Calculated properties

1. a single Zn adatom on hydroxylated monoclinic HfO2(-111), with 2.3 terminal OH and 2.3 bridging OH per nm², unreacted with the surface: PBEsol (remark: the same calculation in r2SCAN+rVV10 missed its lab check) adsorption energy relative to the isolated gas-phase atom (positive = exothermic) 0.32 eV
2. single Mn adatom on Ru(0001), with a quarter layer of O in hcp hollows (2×2), unreacted with the surface: r2SCAN+rVV10 (remark: this method missed its lab check; the slab's magnetism may be an artefact) adsorption energy relative to the isolated gas-phase atom (positive = exothermic) 3.23 eV
3. a single Ag adatom on W(110), with half a layer of O in threefold hollows (2×1), unreacted with the surface: PBEsol (remark: the same calculation in r2SCAN+rVV10 missed its lab check) adsorption energy relative to the isolated gas-phase atom (positive = exothermic) 2.46 eV
4. a single Mg adatom on bare β-Si3N4(0001), unreacted with the surface: HSE06+D3(BJ)//r2SCAN+rVV10 (remark: the same calculation in r2SCAN+rVV10 missed its lab check; the intact adatom is only metastable; the surface is metastable, as it has a lower form) adsorption energy relative to the isolated gas-phase atom (positive = exothermic) 3.50 eV
5. a single Pd adatom on θ-TaN(0001), with a full layer of NH in the places of the next N, unreacted with the surface: r2SCAN+rVV10 (remark: this method missed its lab check; the program warned about an electronic state; the slab's magnetism may be an artefact; an idealized termination) adsorption energy relative to the isolated gas-phase atom (positive = exothermic) 1.37 eV
6. Nb/W2N(001) (single adatom, clean surface, tetragonal β-Mo2N structure type), unreacted with the surface: RPBE (remark: the same calculation in r2SCAN+rVV10 missed its lab check; rests on an intact structure that is metastable against reacting with the surface; the surface is metastable, as it has a lower form) adsorption energy relative to the isolated gas-phase atom (positive = exothermic) 5.04 eV
7. single Sb adatom on α-cristobalite SiO2(101) with 2.4 OSiMe3 and 2.4 OH per nm², unreacted with the surface: r2SCAN+rVV10 (remark: this method missed its lab check; an atom lies within the surface) adsorption energy relative to the isolated gas-phase atom (positive = exothermic) 0.24 eV
8. a single Fe adatom on Ir(111), unreacted with the surface: r2SCAN+rVV10 (remark: this method missed its lab check) adsorption energy relative to the isolated gas-phase atom (positive = exothermic) 4.51 eV
9. single Co adatom on bare bixbyite In2O3(111), including any reaction with the surface: HSE06+D3(BJ)//r2SCAN+rVV10 (remark: the same calculation in r2SCAN+rVV10 missed its lab check; it reacts with the surface, and a lower structure may well be missing) adsorption energy relative to the isolated gas-phase atom (positive = exothermic) 2.67 eV
10. Co/AlN(10-10) (single adatom, bare surface), unreacted with the surface: rev-vdW-DF2 (remark: the same calculation in r2SCAN+rVV10 missed its lab check) adsorption energy relative to the isolated gas-phase atom (positive = exothermic) 2.81 eV
11. Re adatom on Cu(111), unreacted with the surface: PBEsol (remark: the same calculation in r2SCAN+rVV10 missed its lab check) adsorption energy relative to the isolated gas-phase atom (positive = exothermic) 3.32 eV
12. one Sn atom adsorbed on O-covered TiN(111) (1 ML O at the positions of the next N plane), unreacted with the surface: RPBE (remark: the same calculation in r2SCAN+rVV10 missed its lab check; an idealized termination) adsorption energy relative to the isolated gas-phase atom (positive = exothermic) 2.36 eV
13. Nb adatom on Rh(111), unreacted with the surface: r2SCAN+rVV10 (remark: this method missed its lab check; the slab's magnetism may be an artefact) adsorption energy relative to the isolated gas-phase atom (positive = exothermic) 6.83 eV
14. Zn adatom on Mo(110), unreacted with the surface: r2SCAN+rVV10 (remark: this method missed its lab check) adsorption energy relative to the isolated gas-phase atom (positive = exothermic) 1.91 eV
15. Zn/RuAl(110) (single adatom, bare surface), unreacted with the surface: r2SCAN+rVV10 (remark: this method missed its lab check; the program warned about an electronic state; the slab's magnetism may be an artefact) adsorption energy relative to the isolated gas-phase atom (positive = exothermic) 1.99 eV